Calculated properties

Nb$_4$CN (No. 11) | r2SCAN | heat of formation: -0.78 eV atom⁻¹
ordered Sn$_{0.75}$Ge$_{0.25}$SSe, 2D sheet | HSE06@PBE (remark: doubtful) | E$_{vac}$ − E$_{CBM}$: 5.21 eV
alpha-lithium metaaluminate, neutral O vacancy, supercell of 28 atoms | HSE06@PBE | calculated max. energy gap near E$_F$: 5.276 eV | calculated E$_{gap}$ (HOMO-LUMO): 5.276 eV
MnP-type ZrTe (Pnma), (010) surface, 9.3 Å film | PBE | density of states N(E) averaged over approximately E$_F$ ± 0.2 eV: 0.650 states/eV per atom
TiCrB$_4$ (No. 191), Hf replacing Ti, 1 out of 4 | r2SCAN | ΔE$_{sub}$: 0.38 eV
wurtzite ZnSe (P63mc), (10-10) surface, 3.5 Å film | PBEsol | specific surface energy: 0.31 J m⁻² [experiment: ZnSe (F-43m): surface energy 0.6 J/m² ((110) face, fracture energy, fracture experiments)]
Sc2O3 (R-3) | PBEsol | unit-cell edge length a: 5.371 Å | unit cell dimension c: 14.65 Å | density: 3.753 g cm⁻³ | average nearest-neighbour interatomic distance: 2.055 Å | Sc–neighbour distance averaged over the 6 closest atoms: 2.125 Å [experiment: Sc2O3 (D5_3, Ia-3): density 3.89 g/cm³]
ordered SnS$_{0.5}$Se$_{0.5}$ (No. 31) | HSEsol | calculated max. energy gap near E$_F$: 1.143 eV | calculated E$_{gap}$ (HOMO-LUMO): 1.143 eV
CdZnSe2 (R3m) | PBE | unit-cell edge length a: 4.202 Å | unit cell dimension c: 20.77 Å
ordered Sc$_{0.5}$Al$_{0.5}$N (No. 59) | PBEsol | density: 4.227 g cm⁻³ | average nearest-neighbour interatomic distance: 2.074 Å | unit-cell edge length a: 3.004 Å | cell length b: 4.361 Å | unit cell dimension c: 5.994 Å | Al–neighbour distance averaged over the 6 closest atoms: 2.095 Å
La2AlGaO6 (C2/m) | PBE0 | calculated bandgap: 6.18 eV
NbW$_2$CN$_2$ (No. 8), Ta replacing Nb, 16.7% Ta doping | PBEsol | unit-cell edge length a: 7.569 Å | cell length b: 2.900 Å | unit cell dimension c: 5.778 Å | average distance from the dopant site to its 6 nearest neighbors: 2.197 Å | per-atom volume change ΔV/V$_0$: 0.037 %